amorphous In-Ga-Zn oxide (In:Ga:Zn = 1:3:2), Ga atom (with a share of the trapped electrons; neighbours O at 1.91, 1.92 and 1.95 Å; nearest metal Zn at 2.37 Å; 2.94 Å from the defect) at interstitial H (charge -1; as a hydroxyl; nearest metals Ga at 2.3 Å, Zn at 2.5 Å, Ga at 2.8 Å, Zn at 2.8 Å and Ga at 2.9 Å); LAK on r2SCAN geometries (remark: such values missed their lab check; a learned potential made the glass; metals trap two of the electrons, and in HSE06 such forms are almost never as stable as charge +1); ⁷¹Ga quadrupole coupling constant (C_Q) -27.8 MHz; η (EFG) 0.02